{"formula": "Ga vacancy point defect near the junction of GaN(0001) and Al0.5Ga0.5N lattice-coherent with it in the plane", "case": "1.0 Å into the GaN from interface 1, the Ga face, (0001), of GaN against Al0.5Ga0.5N, at a site bonded to 4 N", "xc": "r2SCAN", "remark": "one site in one model; the same calculation in HSE06 missed its lab check", "effective Hubbard correlation energy U of the defect at charge -1 [eV]": 0.42, "effective Hubbard correlation energy U of the defect at charge -2 [eV]": 0.41}
{"formula": "interstitial O near the a-HfO2/a-InGaZn4O7 interface", "case": "0.1 Å into the amorphous HfO2 from interface 2, bonded to 1 O at charge +2, bonded to 2 Hf + 1 In at charge -2", "xc": "HISS", "remark": "one site in one model; the same calculation in HSE06 missed its lab check", "effective Hubbard correlation energy U of the defect at charge +1 [eV]": 0.76}
{"formula": "single As vacancy near where HfO2 meets the In-terminated (001) face of InAs", "case": "5.0 Å into the InAs from interface 1, the upper cation-terminated (001) face of InAs against HfO2, at a site bonded to 4 In", "xc": "TASK", "remark": "one site in one model; the same calculation in HSE06 missed its lab check", "effective Hubbard correlation energy U of the defect at charge +2 [eV]": -0.61, "effective Hubbard correlation energy U of the defect at charge +1 [eV]": 1.07, "effective Hubbard correlation energy U of the defect at charge 0 [eV]": -0.25, "effective Hubbard correlation energy U of the defect at charge -1 [eV]": 0.85}
{"formula": "near-interfacial V_Ge center in a HfO2-on-Ge(001) stack", "case": "4.7 Å into the Ge from interface 1, the upper (001) face of Ge against HfO2, at a site bonded to 4 Ge", "xc": "r2SCAN", "remark": "one site in one model; the same calculation in HSE06 missed its lab check", "effective Hubbard correlation energy U of the defect at charge +1 [eV]": 0.09}
{"formula": "interface-adjacent H interstitial at the coherent In0.5Ga0.5As/InP(001) heterointerface", "case": "3.4 Å into the InP from interface 1, bonded to 1 P at charge +1, bonded to 1 In at charge -1", "xc": "HSE06", "remark": "one site in one model; its depth differs with its charge; this method missed its lab check", "effective Hubbard correlation energy U of the defect at charge 0 [eV]": -0.60}
{"formula": "near-interfacial V_Si center in a Si2N2O-on-Si(001) stack", "case": "9.0 Å into the Si from interface 2, at a site bonded to 4 Si", "xc": "r2SCAN", "remark": "one site in one model; the defect moves or rebonds away from this site; the same calculation in HSE06 missed its lab check", "effective Hubbard correlation energy U of the defect at charge -2 [eV]": 0.68}
{"formula": "interstitial O near the interface of amorphous HfO2 on amorphous Al2O3", "case": "4.9 Å into the amorphous Al2O3 from interface 1, bonded to 2 Al + 1 O at charge 0, bonded to 3 Al at charge -2", "xc": "HSE06", "remark": "one site in one model; the defect moves or rebonds away from this site; not converged with the cell's size; its depth differs with its charge; this method missed its lab check", "effective Hubbard correlation energy U of the defect at charge -1 [eV]": -0.53}
{"formula": "V_C near the SiO2/4H-SiC(1-100) interface", "case": "1.2 Å into the 4H-SiC from interface 2, at a site bonded to 4 Si", "xc": "TASK", "remark": "one site in one model; not converged with the cell's size; the same calculation in HSE06 missed its lab check", "effective Hubbard correlation energy U of the defect at charge +1 [eV]": -0.52}
{"formula": "Ta on Hf's site near the interface of monoclinic HfO2(001) on amorphous SiO2", "case": "1.0 Å into the monoclinic HfO2 from interface 2, at a site bonded to 7 O", "xc": "HSE06", "remark": "one site in one model; this method missed its lab check", "effective Hubbard correlation energy U of the defect at charge 0 [eV]": 0.82}
{"formula": "near-interface oxygen interstitial in a-SiO2/ML-MoS2", "case": "0.2 Å into the monolayer MoS2 from interface 1, bonded to 1 S at charge 0, bonded to 1 S at charge -2", "xc": "HSE06+D3(BJ)", "remark": "one site in one model; includes a wider rearrangement of the stack; not converged with the cell's size; a charge may be bound only by the small cell; this method missed its lab check", "effective Hubbard correlation energy U of the defect at charge -1 [eV]": 0.18}
{"formula": "extra hydrogen atom in an interstitial position near the boundary between Al2O3 (amorphous) and In2O3(001) (bixbyite)", "case": "0.9 Å into the bixbyite In2O3 from interface 1, bonded to 1 O at charge +1, bonded to 1 Al + 1 In at charge -1", "xc": "r2SCAN", "remark": "one site in one model; includes a wider rearrangement of the stack; its depth differs with its charge; the same calculation in HSE06 missed its lab check", "effective Hubbard correlation energy U of the defect at charge 0 [eV]": -3.89}
{"formula": "Ga vacancy point defect near the junction of GaN(0001) and Al0.25Ga0.75N lattice-coherent with it in the plane", "case": "4.2 Å into the Al0.25Ga0.75N from interface 1, the Ga face, (0001), of GaN against Al0.25Ga0.75N, at a site bonded to 4 N", "xc": "HSE06", "remark": "one site in one model; the defect moves or rebonds away from this site; a broken-symmetry spin state; this method missed its lab check", "effective Hubbard correlation energy U of the defect at charge +1 [eV]": 0.02}